polar orthorhombic zirconium oxide, (001) in-plane biaxial strain of +1%, no out-of-plane cell relaxation
functional: r2SCAN
reciprocal of the direction-averaged inverse hole effective mass: 1.939 mₑ
strain energy E_s: 3.474 meV atom⁻¹
mean biaxial stress (tension positive): 4.695 GPa

SrCaS2 (R-3m)
functional: PBE
reciprocal of the direction-averaged inverse hole effective mass: 0.527 mₑ
modulus of rigidity (Hill average): 35.26 GPa
Hill Young's modulus E_H: 86.37 GPa
c11: 96.26 GPa
c12: 27.47 GPa

monoclinic ordered Hg0.125Zn0.875Se0.125Te0.875 (Pm)
functional: rSCAN
reciprocal of the direction-averaged inverse hole effective mass: 0.270 mₑ

Mo4SSe7 (Pm), +2% uniaxial strain along [100]
functional: GFN1-xTB (tight binding)
remark: doubtful: it relaxed to a cell whose proportions differ from the given one's by over 8%
reciprocal of the direction-averaged inverse hole effective mass: 1.235 mₑ
strain energy E_s: 2.854 meV atom⁻¹
axial stress under uniaxial loading (tensile positive): 2.244 GPa

monoclinic Mg3Pb3Zn2S8 (C2/m)
functional: r2SCAN
reciprocal of the direction-averaged inverse hole effective mass: 0.384 mₑ

galaxite (manganese aluminum oxide)
functional: PBEsol
remark: doubtful
reciprocal of the direction-averaged inverse hole effective mass: 4.132 mₑ

orthorhombic LaGeNO2 (I2_12_12_1)
functional: SCAN
reciprocal of the direction-averaged inverse hole effective mass: 1.250 mₑ

rhombohedral potassium niobium oxide (R3m)
functional: PBEsol
remark: doubtful
reciprocal of the direction-averaged inverse hole effective mass: 1.603 mₑ

rhombohedral Li7TaO6 (R3), under uniaxial strain of -1.5% in the [1-100] direction
functional: PBEsol
reciprocal of the direction-averaged inverse hole effective mass: 1.143 mₑ
strain energy E_s: 0.968 meV atom⁻¹
axial stress under uniaxial loading (tensile positive): -1.973 GPa

SnHf3O8 (Immm), on the lattice of SnGe3O8
functional: PBEsol
reciprocal of the direction-averaged inverse hole effective mass: 1.624 mₑ

monoclinic La2LuAlO6 (C2/m), under uniaxial strain of -0.8% in the [001] direction
functional: TPSS
reciprocal of the direction-averaged inverse hole effective mass: 1.351 mₑ

rhombohedral TiSi3O8 (R3m), under uniaxial strain of -1.5% in the [1-100] direction
functional: PBEsol
reciprocal of the direction-averaged inverse hole effective mass: 1.443 mₑ
strain energy E_s: 1.469 meV atom⁻¹
axial stress under uniaxial loading (tensile positive): -1.609 GPa

trigonal Ba2CaTi3O9 (P-3m1)
functional: PBEsol
remark: doubtful
reciprocal of the direction-averaged inverse hole effective mass: 1.154 mₑ

orthorhombic TiF2Cl2 (Cmmm), (010)-plane biaxial strain: +1%
functional: rev-vdW-DF2
remark: doubtful
reciprocal of the direction-averaged inverse hole effective mass: 1.520 mₑ

Zn2Cd4SeTe5 (Pmm2), +1.6% biaxial strain in the (010) plane
functional: PBEsol
reciprocal of the direction-averaged inverse hole effective mass: 0.133 mₑ
strain energy E_s: 3.494 meV atom⁻¹
mean biaxial stress (tension positive): 1.226 GPa

hexagonal PbMgSSe (P-6m2)
functional: LDA
reciprocal of the direction-averaged inverse hole effective mass: 0.437 mₑ

cubic strontium titanium oxide
functional: PW91
remark: doubtful
reciprocal of the direction-averaged inverse hole effective mass: 1.179 mₑ

orthorhombic ordered Ba0.5Sr0.5ZrO3 (Pmm2)
functional: PBE+U
remark: doubtful
reciprocal of the direction-averaged inverse hole effective mass: 1.389 mₑ

Sn3S5Se (P3m1), +3% uniaxial strain along [0001]
functional: r2SCAN+D3(BJ)
reciprocal of the direction-averaged inverse hole effective mass: 0.544 mₑ
strain energy E_s: 1.485 meV atom⁻¹
axial stress under uniaxial loading (tensile positive): 0.684 GPa

rhombohedral magnesium metatitanate (R3m)
functional: WC
reciprocal of the direction-averaged inverse hole effective mass: 1.421 mₑ

monoclinic ordered In0.125Al0.875P0.625As0.375 (Cm), lattice parameters set to InGa7P5As3 values
functional: PBE
reciprocal of the direction-averaged inverse hole effective mass: 0.299 mₑ

Sc3GaN4 (R-3m), on the lattice of Sc3InN4
functional: PBEsol
reciprocal of the direction-averaged inverse hole effective mass: 0.618 mₑ

rhombohedral CsBiF4 (R-3m), under 3 GPa pressure
functional: LDA
reciprocal of the direction-averaged inverse hole effective mass: 1.595 mₑ

tetragonal Na3CuO3 (P4_2/mnm), (110)-plane biaxial strain: -1.5%
functional: LDA
remark: doubtful
reciprocal of the direction-averaged inverse hole effective mass: 6.110 mₑ

orthorhombic Hf2ZrSnO8 (Pmm2)
functional: PBEsol
remark: doubtful
reciprocal of the direction-averaged inverse hole effective mass: 1.685 mₑ

rhombohedral MgCdHfGeO6 (R3)
functional: TASK
reciprocal of the direction-averaged inverse hole effective mass: 1.935 mₑ

tetragonal ordered Ba0.5Sr0.5TiO3 (I4mm)
functional: PBE
remark: doubtful
reciprocal of the direction-averaged inverse hole effective mass: 1.183 mₑ

rhombohedral Mg2TiSiO6 (R3)
functional: PBE
reciprocal of the direction-averaged inverse hole effective mass: 1.665 mₑ
modulus of rigidity (Hill average): 96.50 GPa
Hill Young's modulus E_H: 244.6 GPa
c11: 355.8 GPa
c12: 143.0 GPa

trigonal SnZn3O4 (P3m1)
functional: PBE
remark: doubtful: the gap is so narrow that the bands may be inverted
reciprocal of the direction-averaged inverse hole effective mass: 0.896 mₑ

orthorhombic Ba3HfSn2O9 (Cmmm)
functional: r2SCAN
remark: doubtful
reciprocal of the direction-averaged inverse hole effective mass: 1.130 mₑ

hexagonal RbMgBO3 (P6_3/mmc)
functional: PBEsol
reciprocal of the direction-averaged inverse hole effective mass: 1.389 mₑ
modulus of rigidity (Hill average): 50.21 GPa
Hill Young's modulus E_H: 129.6 GPa
polycrystalline Poisson's ratio ν (Hill average): 0.290

tetragonal ordered Ba0.5Sr0.5HfO3 (P4/mmm), uniaxial ε_[010] = +2%, ε_⊥ = 0
functional: PBE
remark: doubtful
reciprocal of the direction-averaged inverse hole effective mass: 1.270 mₑ